Simulation summary

We ran HSE06 with spin–orbit coupling on CB electrons in LiNbO3-type MgO3Sn and found that its thermopower at room temperature for a doping level of 1e+18 cm⁻³ is -348 μV K⁻¹, its thermopower at room temperature for a doping level of 1e+19 cm⁻³ is -163 μV K⁻¹ and its thermopower at room temperature for a doping level of 1e+20 cm⁻³ is -46 μV K⁻¹.